Calculated properties

| compound | case | method | remark | p-orbital spin population in the atom's PAW sphere [electrons] |
|---|---|---|---|---|
| low quartz (silica) | Pb replacing Si (PbSi), charge +1, spin 1/2, about C1 symmetry, nucleus: O with 2 Si at 1.59 to 1.64 Å, 2.49 Å from the atom with the most spin | HSE06 | HSE06, which gave the structure, may spread the hole too far | 0.075 |